monoclinic AuCsO2 (C2/m) by GGA-PBEsol (remark: without LO-TO splitting) => highest phonon wavenumber at q = 0 (without LO–TO splitting) 566 1/cm